Calculated properties

With ωB97X-D3(BJ), we obtain for the transition state of the gas-phase ligand exchange SiH3N(CH3)2 + AlH(CH3)2 → SiH4 + Al(N(CH3)2)(CH3)2 (singlet path) a bond-forming Al···N distance of 1.91 Å and a Mayer bond order of the forming Al-N bond of 0.65.
With ωB97X-D3(BJ), we obtain for an intermediate of the gas-phase ligand exchange Al(N(CH3)2)3 + Al(CH3)3 → Al(N(CH3)2)2(CH3) + Al(N(CH3)2)(CH3)2 (2S+1 = 1, both reactant-side and product-side bonds present) a r_Al–N (bond cleaved in the reaction) of 1.95 Å, an Al-N Mayer bond order (bond broken by the reaction) of 0.64, a r_Al–C (bond cleaved in the reaction) of 2.15 Å, an Al-C Mayer bond order (bond broken by the reaction) of 0.55, a r(Al–C) for the bond made in the reaction of 2.11 Å and an Al-C MBO (bond formed on reaction) of 0.72.
With PBE0-D3(BJ), we obtain for gaseous AlH3(N(CH3)3) an Al–N(ligand) bond length at the Al centre of 2.051 Å, an Al–H(ligand) bond length at the Al centre of 1.605 Å, an IAO charge on the central Al of 0.51 e and a QTAIM charge on the central Al atom of 2.27 e.
With PBE0-D3(BJ), we obtain for gaseous Al(N(CH3)2)Cl2 an Al–N(ligand) bond length at the Al centre of 1.751 Å, an Al–Cl(ligand) bond length at the Al centre of 2.084 Å, an IAO charge on the central Al of 1.08 e and a QTAIM charge on the central Al atom of 2.40 e.
With ωB97X-D3(BJ), we obtain for the product complex of the gas-phase ligand exchange Sn(N(CH3)2)4 + AlH3 → SnH(N(CH3)2)3 + AlH2(N(CH3)2) (singlet) a r(Al–N) for the bond made in the reaction of 1.90 Å and an Al-N MBO (bond formed on reaction) of 0.73.
With ωB97X-D3(BJ), we obtain for the transition state of the gas-phase ligand exchange Cu(Me-amd) + AlCl3 → CuCl + Al(Me-amd)Cl2 (singlet path, step 2 of 2; Me-amd: N,N'-dimethylacetamidinate) a r(Al–N) for the bond made in the reaction of 1.93 Å and an Al-N MBO (bond formed on reaction) of 1.01.
With B3LYP-D4/C-PCM, we obtain for the first TS on the Al–N cleavage pathway for attack of HF together with H$_3$O⁺ on the AlN model cluster Al(OH)$_2$(H$_2$O)-NHAl(OH)$_2$(H$_2$O) in water (3 further explicit waters, etchant at 1 mol/L, its parts already together, a path on which the metal first binds the new group; at this point: Al-F forms and H transfer) an Al–N distance to the leaving group of 1.907 Å, an imaginary-mode frequency ν$_i$ (magnitude) of 139 1/cm, a d(Al–F) of the forming bond of 2.469 Å and a bond angle between the attacking and departing groups of 78 deg.
With B3LYP-D4/C-PCM, we obtain for the second transition state for Al–N bond cleavage in the AlN cluster model Al(OH)$_2$(H$_2$O)-NHAl(OH)$_2$(H$_2$O) by HF and H$_3$O⁺ in aqueous solution (3 further explicit waters, etchant at 1 mol/L, its parts already together, a path on which the metal first binds the new group; at this point: Al-N breaks and H transfer) an Al–N distance to the leaving group of 2.890 Å and an imaginary-mode frequency ν$_i$ (magnitude) of 182 1/cm.
Calculations on the second saddle point along the reaction path for Al–N bond rupture by NH$_3$ in water-solvated Al(OH)$_2$(H$_2$O)-NHAl(OH)$_2$(H$_2$O) (cluster model for AlN) (3 further explicit waters, etchant at 1 mol/L, a path on which the metal first binds the new group; at this point: Al-N breaks) with B3LYP-D4/C-PCM yield an Al–N distance to the leaving group of 2.988 Å and an imaginary-mode frequency ν$_i$ (magnitude) of 150 1/cm.